Computed values

optB88-vdW//rev-vdW-DF2 gives the elementary step SiClOCH(CH3)2* → CH3CH(CH3)O* + SiCl* over the Si termination of C49-TiSi2(021) indexed with a < c < b (remark: the same calculation in rev-vdW-DF2 missed its lab check) a forward activation barrier from the adsorbed reactant of 0.44 eV. RPBE//rev-vdW-DF2 gives side-chain bond scission in cyclo[C(CH(CH3)2)CH(O)CHC(CH2)CHCH]* to form cyclo[C(C(CH3)2)CH(O)CHC(CH2)CHCH]* and H* on Ru(0001) a forward activation barrier from the adsorbed reactant of 0.94 eV.